Simulation summary

B in place of Si at the interface of TiC(111) on 4H-SiC(0001), 3.05×10¹⁴ per cm² by DFT-r2SCAN (remark: the reference site may not be converged; a lone dopant may differ; an idealized interface; this method failed its lab check on Si and Ge) -> segregation energy (from the interior of 4H-SiC) -1.87 eV